First-principles data

| Crystal | Space group | Theory | G-modulus [GPa] | Young's modulus (Y) [GPa] |
|---|---|---|---|---|
| BaMg₃TiN₄ | Cm, #8 | r2SCAN | 70 | 174 |